First-principles data

[r2SCAN+rVV10] PdIBr4 in P-1, no. 2: average Bader charge of Pd = 0.65 e, average Bader charge of I = 0.30 e, average Bader charge of Br = -0.24 e
[DFT (r2SCAN)] Sr6ScGa(BO3)6 in R-3, no. 148: DOS effective mass m_d* of the conduction band = 26 m_0, effective DOS N_c (T = 300 K) = 3.2e+21 cm⁻³, energy separation to the next conduction band = 0.00 eV, hole effective mass m_h* = 20 m_0, hole density-of-states effective mass = 20 m_0, effective density of states for holes at room temperature = 2.2e+21 cm⁻³